gaseous CrCp(CO)2(NO), name: dicarbonyl(cyclopentadienyl)(nitrosyl)chromium / ωB97X-D3(BJ) / C–Cr–N angle: 94 degrees / Cnt–Cr–N angle (Cnt = cyclopentadienyl centroid): 127 degrees